Calculated properties

rev-vdW-DF2 predicts that ring-C5 adsorbed on Mo(110) (ring-C5: a ring of bare carbon atoms) has a nearest-neighbour C_ads–Mo_surf distance of 2.15 Å and a max. C-C bond length (adsorbate) of 1.52 Å.
rev-vdW-DF2 predicts that CF2 adsorbate on a bare β-Mo2N(001) slab (not dissociated, surface concentration 0.69E14 cm-2) (remark: the surface is metastable, as it has a lower form; at best metastable, as a reacted form is lower in r2SCAN+rVV10; a bond of the surface opens) has a shortest interfacial C-Mo bond, adsorbate C to substrate Mo of 2.12 Å.